Simulation summary

PBE predicts that a sheet of WMo2Re2S10 (Cm) (1 layer) has a VBM depth below vacuum of 4.61 eV.
PBE+D3(BJ) predicts that the (0001) beta-Si$_3$N$_4$ surface (5.8 Å slab) has a VBM depth below vacuum of 6.39 eV.
PBE gives the (001) c-Si surface (16.3 Å film with H-terminated surfaces) a VBM depth below vacuum of 4.87 eV.
PBE+D3(BJ) gives a sheet of InSb3Se3Te3 (Cm) (1 layer) (remark: doubtful) a VBM depth below vacuum of 5.33 eV.
HSE06 predicts that a 2D sheet of ordered In$_{0.5}$Ga$_{0.5}$Se$_{0.5}$S$_{0.5}$ (remark: doubtful) has a VBM depth below vacuum of 6.78 eV.
PBEsol predicts that a (11$\bar{2}$0) thin film of InN (approx. thickness 7 Å, Al instead of the outermost In) has a VBM depth below vacuum of 5.53 eV.
RPBE predicts that the (110) zinc-blende InBi surface (9.7 Å slab) has a VBM depth below vacuum of 4.04 eV.
SCAN gives the (11$\bar{2}$0) GaBP$_2$ surface (P3m1) (7.0 Å slab) a VBM depth below vacuum of 5.40 eV.
HSE06 predicts that a sheet of HfSnS2Se2 (Pm) (1 layer) (remark: doubtful) has a VBM depth below vacuum of 6.33 eV.
LDA predicts that the (110) ordered Ga$_{0.5}$Al$_{0.5}$N surface (P4/mmm) (6.2 Å slab) has a VBM depth below vacuum of 4.63 eV.
PBE predicts that the (110) HfGeTe$_4$ surface (Cmc2$_1$) (3.8 Å slab) has a VBM depth below vacuum of 5.03 eV.
PBEsol predicts that the (001) PtPdSe$_2$S$_2$ surface (P2$_1$/c) (11.2 Å slab) has a VBM depth below vacuum of 5.11 eV.
PBE predicts that a 2D sheet of In$_6$Te$_2$SSe$_3$ (remark: doubtful) has a VBM depth below vacuum of 5.67 eV.
LDA gives a 2D sheet of BiSbSe$_3$ (R3m) (1L) a VBM depth below vacuum of 5.69 eV.
LDA gives the (010) ordered Mg$_{0.5}$Zn$_{0.5}$O surface (Pmc2$_1$) (16.8 Å slab) a VBM depth below vacuum of 5.36 eV.
revPBE predicts that the (11$\bar{2}$0) Zn$_2$PI surface (R3m) (6.0 Å slab) has a VBM depth below vacuum of 5.44 eV.